a (11-20)-oriented LaLi3As2 surface in P6_3mc, no. 186 was studied in r2SCAN, where its surface formation energy equals 0.73 J/m^2.
Within r2SCAN, a (111)-oriented Mn5MoC3 surface in Cm, no. 8 is found to have a surface formation energy of 2.25 J/m^2.
Within PBEsol, the (331) surface of TiW2Co in Fm-3m is found to have a surface formation energy of 2.74 J/m^2.
a (113)-oriented BeMn2As2 surface in P4_2/nmc, no. 137 was studied in r2SCAN (remark: perhaps lowered by a distortion), where its surface formation energy equals 0.79 J/m^2.
Within PBEsol, a (30-31)-oriented BiAu3Pt2La3 surface in P-62m, no. 189 (remark: perhaps lowered by a distortion) is found to have a surface formation energy of 0.95 J/m^2.
a (100)-oriented Hf3P4 surface in I-43d, no. 220 was studied in r2SCAN, where its surface formation energy equals 1.07 J/m^2.
a (331)-oriented GaV2Nb surface in Fm-3m, no. 225 was studied in r2SCAN, where its surface formation energy equals 2.57 J/m^2.
Within r2SCAN, a (110)-oriented MoLaN3 surface in Pna2_1, no. 33 is found to have a surface formation energy of 1.04 J/m^2.